Calculated properties

SiOCH modeled as methylated amorphous SiO₂ with 2.8 Si-CH₃ and 1.4 OH groups per nm², following O-H* + MoOF₄ → O-MoOF₃* + HF, H2 adsorbed, supercell area of 1.45 nm² by r2SCAN+rVV10 (remark: one patch of a glass that a learned potential made; the reference surface relaxed to a lower form; the slab may have a lower form) -> shortest hydrogen–molybdenum distance, from the molecule to the surface 2.74 Å, Q_Bader(adsorbate) 0.02 e
clean Mo(110), bis(cyclopentadienyl)dihydridomolybdenum adsorbed on a full inhibitor layer of aniline (bound by aniline → C6H6N* + ½ H2; 2.6 per nm²), less one molecule per cell,, supercell area of 1.54 nm² by r2SCAN+rVV10 -> shortest hydrogen–molybdenum distance, from the molecule to the surface 1.87 Å, shortest Mo–Mo distance between the molecule and the surface 2.71 Å, elevation of the precursor's Mo above the highest non-hydrogen atom of the undisturbed layer 0.0 Å, Q_Bader(adsorbate) -0.89 e